monoclinic AgTe2S (#8) by r2SCAN+rVV10 -> distance between the nearest tellurium and sulfur atoms 2.42 Å, distance between the nearest silver and sulfur atoms 2.53 Å, distance between the nearest silver and tellurium atoms 2.79 Å
triclinic C16H15BrN2OS2 (#2) by r2SCAN+rVV10 -> distance between the nearest carbon and bromine atoms 1.91 Å
trigonal SrAlPuO6 (#163) by r2SCAN+U -> absolute local spin moment on Pu including SOC 1.15 Bohr magnetons, total spin magnetic moment with spin-orbit coupling 0.97 μB per formula unit
tetragonal La2Ni4AgP3 (#115) by r2SCAN -> average atomic basin volume of lanthanum from Bader analysis 19.5 Å³, average atomic basin volume of nickel from Bader analysis 12.6 Å³, average atomic basin volume of silver from Bader analysis 16.8 Å³, average atomic basin volume of phosphorus from Bader analysis 18.0 Å³
cubic Fe2NbSn (#225) by r2SCAN -> real dielectric function ε1(633 nm) 3.7, imaginary part of the dielectric function at 633 nm 19
Ag2Sn (C2/m) by r2SCAN -> average QTAIM charge of Ag -0.10 e, average QTAIM charge of Sn 0.20 e
tetragonal ScTaFeRu (#99) by r2SCAN -> d ln M/d ln V 3.52, bulk modulus −V(∂P/∂V) 173 GPa
monoclinic Ba2GaSe4 (#11) by r2SCAN+rVV10 -> distance between the nearest gallium and selenium atoms 2.36 Å, distance between the nearest barium and selenium atoms 3.23 Å
orthorhombic CaSiN2 (#33) by r2SCAN -> valence-band separation Ev1 − Ev2 0.32 eV
tetragonal Ti3GaN (#127) by r2SCAN -> titanium 3d density of states at the Fermi energy per eV per titanium atom 0.85, gallium 4s density of states at the Fermi energy per eV per gallium atom 0.015, gallium 4p density of states at the Fermi energy per eV per gallium atom 0.14, nitrogen 2p density of states at the Fermi energy per eV per nitrogen atom 0.055
orthorhombic Ti4MnGa3 (#25) by r2SCAN + SOC -> μ₀M_spin 0.16 T
tetragonal Ti3Cu2 (#139) by r2SCAN -> optical absorption per unit volume of a small spherical particle in water between 400 and 700 nm 13 μm²/μm³, optical absorption per unit volume of a small spherical particle in water between 700 and 1350 nm 5.0 μm²/μm³
tetragonal W5P4 (#87) by r2SCAN -> plasma energy 3.86 eV, square root of the mean-square Fermi velocity 5.34 ×10⁵ m/s, bulk resistivity × electron mean free path 18.0 ×10⁻¹⁶ Ω m², smallest intraband plasma frequency 2.67 eV, plasma frequency along the direction where it is highest 5.52 eV, ρλ product along the best axis 8.68 ×10⁻¹⁶ Ω m²
monoclinic Cs3CuCd2Cl9 (#12) by r2SCAN+U+rVV10 -> energy above the convex hull 19 meV atom⁻¹, crystal density 4.12 g/cm3
tetragonal Ca2PbSnTe4 (#123) by r2SCAN+rVV10 -> ab-plane effective electron mass 0.13 m0, electron effective mass along the c axis 0.60 m0
tetragonal Zr5ZnAl4 (#123) by r2SCAN -> interband imaginary permittivity ε″ at 0.5 eV 50, interband imaginary permittivity ε″ at 0.75 eV 33, interband imaginary permittivity ε″ at 1 eV 27, interband imaginary permittivity ε″ at 1.25 eV 21, interband imaginary permittivity ε″ at 1.5 eV 17, interband imaginary permittivity ε″ at 2 eV 16
C11H13NO (P21) by r2SCAN+rVV10 -> N NQCC (absolute value) 3.03 MHz, max. NQR freq. (N) 2.51 MHz
monoclinic RbYGeS3 (#11) by r2SCAN + SOC -> spin splitting of the valence band 0.00 meV, valence-band spin-splitting constant 0.00 eV Å, energy separation of the spin-split conduction bands 0.00 meV, spin-splitting coefficient α for conduction electrons 0.00 eV Å
cubic TaMnRuSn (#216) by r2SCAN -> K/μ 1.88, longitudinal elastic wave velocity (vl) 5.69 km/s, transverse elastic wave velocity vt 3.17 km/s, mean sound velocity vm 3.53 km/s, Debye temperature 425 K, minimum lattice contribution to the thermal conductivity 1.1 W/m·K
monoclinic Rb6BrCl5 (#12) by r2SCAN+rVV10 -> Rb 4p PDOS per atom integrated over occupied states 6.0, DOS-weighted average of E − E_VBM over occupied Rb 4p states -8.37 eV, Br 4p PDOS per atom integrated over occupied states 5.8, DOS-weighted average of E − E_VBM over occupied Br 4p states -0.12 eV, Cl 3p PDOS per atom integrated over occupied states 5.8, DOS-weighted average of E − E_VBM over occupied Cl 3p states -0.52 eV
HfNi4Zn (F-43m) by r2SCAN -> principal component of the electric field gradient at the hafnium site 0.00 ×10²¹ V/m², principal component of the electric field gradient at the nickel site -4.36 ×10²¹ V/m², Ni-site field-gradient asymmetry parameter 0.00, Ni NQCC (absolute value) 17.1 MHz, max. NQR freq. (Ni) 8.54 MHz, principal component of the electric field gradient at the zinc site 0.00 ×10²¹ V/m²
monoclinic Zr2VN2 (#12) by r2SCAN -> Zr 4d PDOS per atom integrated over occupied states 2.6, centre of gravity of the occupied Zr 4d states with respect to the Fermi energy -3.16 eV, V 3d PDOS per atom integrated over occupied states 3.7, centre of gravity of the occupied V 3d states with respect to the Fermi energy -2.10 eV, N 2p PDOS per atom integrated over occupied states 4.1, centre of gravity of the occupied N 2p states with respect to the Fermi energy -5.35 eV
tetragonal Sr3Lu2O6 (#139) by r2SCAN -> ab-plane effective electron mass 0.42 m0, electron effective mass along the c axis 0.45 m0
monoclinic In4Ga5Sn2 (#10) by r2SCAN -> real dielectric function ε1(633 nm) -39, imaginary part of the dielectric function at 633 nm 22
Zn3BeSe4 (P-43m) by HSE06 -> calculated energy gap 2.99 eV
rhombohedral HfPd12Au6 (#148) by r2SCAN -> g(EF) 0.39 per eV per atom
BaDyCuTe3 (Cmcm) by r2SCAN+rVV10 shifted to the HSE06 gap (remark: 4f levels left out) -> calculated offset of the absorption onset above the band gap 0.76 eV, direct absorption edge (α = 10 μm⁻¹) 2.92 eV, direct optical absorption coefficient α at λ = 589 nm 2.9 per μm, theoretical maximum power conversion efficiency of a 0.5 μm thick solar cell from direct absorption 15.7 %
cubic Mg3Pd2Al (#227) by r2SCAN -> distance between the nearest palladium and aluminum atoms 2.59 Å, distance between the nearest magnesium and palladium atoms 2.74 Å
monoclinic Ca3P2 (#12) by r2SCAN+rVV10 shifted to the HSE06 gap -> refractive index extrapolated to infinite wavelength 2.54, high-frequency dielectric constant 6.44, refractive index at a wavelength of 589 nm 2.85, long-wavelength birefringence 0.062, birefringence at 589 nm 0.089, direct absorption edge (α = 1 μm⁻¹) 2.71 eV
orthorhombic NaCuZrTeSe2 (#63) by r2SCAN -> R at λ = 450 nm 35 %, R at λ = 550 nm 37 %, R at λ = 633 nm 38 %, R at λ = 650 nm 39 %
tetragonal SrCuGe3 (#107) by r2SCAN -> modulus of rigidity 36.0 GPa, E-modulus 92.6 GPa, transverse contraction ratio 0.28, crystal density 6.15 g/cm3, bulk modulus −V(∂P/∂V) 71.8 GPa, universal anisotropy index A^U 0.60
monoclinic Th4SiPTe2 (#10) by r2SCAN+rVV10 -> optical absorption per unit volume of a small spherical particle in water between 400 and 700 nm 15 μm²/μm³, optical absorption per unit volume of a small spherical particle in water between 700 and 1350 nm 12 μm²/μm³